DFT results

At the r2SCAN+D4 level, rhombohedral LiAgSe (R$\bar{3}$m, No. 166) shows a cell volume per atom of 20.2 Å³ per atom.